HgCd7Te8 in F-43m, antisite Hg on the Cd sublattice, site 24g at 0.0 0.25 0.25, in the growth that favours it most; r2SCAN+rVV10 with HSE06 band edges; midgap formation energy 0.02 eV